Compound & System & Functional & Remark & Closest Mo-Al separation at the solute atom [Å] & Closest Mo-Ta separation at the solute atom [Å] & Closest Mo-Ni separation at the solute atom [Å] & net Bader charge of the Mo solute [e] & Magnetic moment of the Mo solute (Hirshfeld) [μ_B] & Voronoi atomic volume of segregated Mo [Å3] \\
\hline
Mo-for-Ni substitution at the NiAl(110)‖bcc-Ta(110) coincidence interface & preferred site, one solute per 0.70 nm², interface cell of 2:3 surface cells, relative rotation 0°, strain applied to Ta 0.1% and 0.1% & DFT (r2SCAN) & an idealized interface, with no sites tried inside the Ta & 2.57 & 2.62 & 2.91 & -1.70 & 0.00 & 14.6 \\